When F6Mn3S2Si (C2, no. 5) is calculated with r²SCAN+U, the rigidity modulus is 21.3 GPa, the Young's modulus is 57.5 GPa, the Poisson's coefficient ν is 0.35, the ρ_calc is 3.61 g/cm^3, the bulk modulus B is 62.6 GPa and the A^U is 2.4.
We ran DFT-r2SCAN on CdCu2S2Se2Sn (C2, no. 5) and found that its tin electric field gradient (Vzz) is -1.96 ×10²¹ V/m², its tin electric field gradient (EFG) asymmetry parameter is 0.13, its selenium electric field gradient (Vzz) is 24.8 ×10²¹ V/m², its selenium electric field gradient (EFG) asymmetry parameter is 0.26, its sulfur electric field gradient (Vzz) is 9.91 ×10²¹ V/m² and its sulfur electric field gradient (EFG) asymmetry parameter is 0.30.
We ran DFT-r2SCAN on Al2Ge2Sc (P-3m1, no. 164) and found that its plasma frequency is 4.50 eV, its RMS Fermi velocity is 6.59 ×10⁵ m/s, its electrical resistivity times electron MFP is 17.0 ×10⁻¹⁶ Ω m², its plasma frequency along the direction where it is lowest is 1.49 eV, its highest plasma frequency ωp in any direction is 5.42 eV and its product of bulk resistivity and mean free path (ρ0λ) along the optimal axis is 11.9 ×10⁻¹⁶ Ω m².
We ran DFT-r2SCAN on Cr2GeMo (Ama2, no. 40) and found that its calculated VBM–CBM gap is 0.0 eV.
We ran DFT-r2SCAN on AgAlLa (P-62m, no. 189) and found that its 450 nm reflectance is 56 %, its 550 nm reflectance is 58 %, its 633 nm reflectance is 58 % and its 650 nm reflectance is 59 %.
We ran r²SCAN+U+rVV10 on potassium hexachlorotungstate(V) (C2/c, no. 15) and found that its atomic volume is 27 Å³ per atom.
When C18H18N4O10S2 (P-1, no. 2) is calculated with r²SCAN+rVV10, the energy above the ground-state hull is 325 meV per atom, the cohesive energy (E_coh) is 4.82 eV atom⁻¹ and the ρ_calc is 1.73 g/cm^3.
When AlIr2LaZr (I-4m2, no. 119) is calculated with DFT-r2SCAN, the average Bader charge of La is 1.56 e, the average Bader charge of Zr is 1.52 e, the average Bader charge of Ir is -2.37 e and the average Bader charge of Al is 1.65 e.
When BaGa4O7 (Pmn21) is calculated with DFT-r2SCAN, the C11 is 81.9 GPa, the C12 is 27.9 GPa, the C13 is 19.7 GPa, the C22 is 81.5 GPa, the C23 is 21.6 GPa and the C33 is 74.4 GPa.
When NaSn2 (C2/m, no. 12) is calculated with r²SCAN shifted to the HSE06 gap, the long-wavelength refractive index is 5.48, the clamped-ion dielectric permittivity ε(∞) is 30.0, the index of refraction n for 589 nm light is 4.05, the optical anisotropy Δn in the long-wavelength limit is 2.322, the birefringence at a wavelength of 589 nm is 1.214 and the E_onset (direct absorption, α = 1/μm) is 0.50 eV.
When Au4LaSb (F-43m, no. 216) is calculated with DFT-r2SCAN (remark: metallic, and in good metals electrons carry most of the heat), the B/G ratio is 13.4, the vl is 2.96 km/s, the shear sound velocity is 0.77 km/s, the mean sound speed is 0.88 km/s, the θD is 94 K and the minimum lattice thermal conductivity is 0.32 W m-1 K-1.
We ran DFT-r2SCAN on Ba2Au3Sn4Sb (P-4m2) and found that its size of the Sb NMR quadrupolar coupling CQ is 255 MHz and its highest Sb NQR frequency is 76.6 MHz.